Calculated properties

We ran PBEsol on rescaled r2SCAN geometries on a free-standing 1.02 nm thick (100) film of Al3Sc (space group Pm-3m) (5 atomic layers, both faces Al-terminated, with 6 H atoms/nm² adsorbed in an ordered layer on the top face, 300 K, current along [011]) (remark: not checked against measurements) and found that its ballistic electrical conductance per unit transverse length is 7.84 G₀/nm, its ballistic electrical conductance divided by cross-section area is 0.596 ×10¹⁵ S/m², its ballistic conductance per unit area relative to bulk is 1.03, its conductivity normalised by its bulk value at the same constant τ is 0.815 and its G_bal/G_bal,clean along the same crystal direction is 1.15. We ran PBEsol on rescaled r2SCAN geometries on a free-standing 0.89 nm thick (100) film of Cu (space group Fm-3m) (5 atomic layers, 300 K, current along [001]) (remark: not checked against measurements) and found that its ballistic electrical conductance per unit transverse length is 12.1 G₀/nm, its ballistic electrical conductance divided by cross-section area is 1.05 ×10¹⁵ S/m², its ballistic conductance per unit area relative to bulk is 0.942 and its conductivity normalised by its bulk value at the same constant τ is 0.891. We ran PBEsol on rescaled r2SCAN geometries on a free-standing 1.31 nm thick (100) film of CoSi (space group P213) (24 atomic layers, both faces Co/Si-terminated and cut 0.87 Å above the next Co/Si layer, 300 K, current along the less conductive in-plane <100> axis) (remark: not checked against measurements; functionals differ widely on its moments) and found that its ballistic electrical conductance per unit transverse length is 4.10 G₀/nm, its ballistic electrical conductance divided by cross-section area is 0.241 ×10¹⁵ S/m², its ballistic conductance per unit area relative to bulk is 3.19 and its conductivity normalised by its bulk value at the same constant τ is 2.80. When a free-standing 0.75 nm thick (110) film of CoSi2 (space group Fm-3m) (4 atomic layers, with 5 Cl atoms/nm² adsorbed in an ordered layer on the top face, 300 K, current along [1-10]) is calculated with PBEsol on rescaled r2SCAN geometries (remark: not checked against measurements), the ballistic Landauer conductance per unit width at μ − EF = -0.2 eV is 4.93 G₀/nm, the ballistic Landauer conductance per unit width at μ − EF = -0.1 eV is 5.29 G₀/nm, the ballistic Landauer conductance per unit width at μ − EF = +0.1 eV is 4.94 G₀/nm and the ballistic Landauer conductance per unit width at μ − EF = +0.2 eV is 4.81 G₀/nm. We ran r2SCAN meta-GGA on an unsupported 1.16-nm-thick nanosheet with (100) faces, made of iridium (space group #225) (6 atomic layers, with 6.7 H atoms/nm² adsorbed in an ordered layer on the top face, 300 K, current along [001]) (remark: not checked against measurements) and found that its ballistic electrical conductance per unit transverse length is 21.5 G₀/nm, its ballistic electrical conductance divided by cross-section area is 1.44 ×10¹⁵ S/m², its ballistic conductance per unit area relative to bulk is 0.714, its conductivity normalised by its bulk value at the same constant τ is 0.501 and its G_bal/G_bal,clean along the same crystal direction is 0.834. When a free-standing 0.7 nm thick (10-10) film of Ru (space group P63/mmc) (6 atomic layers, both faces Ru-terminated and cut 0.78 Å above the next layer, with 8.7 O atoms/nm² adsorbed in an ordered layer on the top face, 300 K, current along [0001]) is calculated with PBEsol on rescaled r2SCAN geometries (remark: not checked against measurements; functionals differ widely on its moments), the ballistic electrical conductance per unit transverse length is 7.13 G₀/nm, the ballistic electrical conductance divided by cross-section area is 0.790 ×10¹⁵ S/m², the ballistic conductance per unit area relative to bulk is 0.466, the conductivity normalised by its bulk value at the same constant τ is 0.149, the percentage of ballistic conductance carried by majority-spin electrons is 55 % and the G_bal/G_bal,clean along the same crystal direction is 0.548. We ran PBEsol on rescaled r2SCAN geometries on an unsupported 0.46-nm-thick nanosheet with (110) faces, made of titanium disilicide (space group #63) (8 atomic layers, both faces Si-terminated and cut 0.40 Å above the next Si layer, 300 K, current along [001]) (remark: not checked against measurements) and found that its ballistic Landauer conductance per unit width at μ − EF = -0.2 eV is 1.97 G₀/nm, its ballistic Landauer conductance per unit width at μ − EF = -0.1 eV is 3.17 G₀/nm, its ballistic Landauer conductance per unit width at μ − EF = +0.1 eV is 4.89 G₀/nm and its ballistic Landauer conductance per unit width at μ − EF = +0.2 eV is 4.17 G₀/nm. We ran PBEsol on rescaled r2SCAN geometries on an unsupported 1.07-nm-thick nanosheet with (111) faces, made of nickel monoaluminide (space group #221) (13 atomic layers, both faces Al-terminated, with 7.1 H atoms/nm² adsorbed in an ordered layer on the top face, 300 K, current along [1-21]) (remark: not checked against measurements) and found that its ballistic Landauer conductance per unit width at μ − EF = -0.2 eV is 9.30 G₀/nm, its ballistic Landauer conductance per unit width at μ − EF = -0.1 eV is 9.97 G₀/nm, its ballistic Landauer conductance per unit width at μ − EF = +0.1 eV is 9.78 G₀/nm and its ballistic Landauer conductance per unit width at μ − EF = +0.2 eV is 9.77 G₀/nm.